Calculated properties

Q: What does r²SCAN give for the (11-20) surface of PdNiF2 [R-3m] (7.1 Å film)?
A: The density of states within about 0.2 eV of the Fermi energy is 0.591 states/eV per atom, the degree of spin polarisation around EF is -43.15 % and the maximum local spin moment is 1.648 μB.